* NbTa₂N₃ (#189), Sb(Nb) defect, substituted fraction x = 1/6: PBE density of states within about 0.4 eV of the Fermi level 0.141 states/eV per atom